Calculated properties

r2SCAN predicts that LiTaNb2N4 in Pbcn has a computed electronic band gap of 0.24 eV.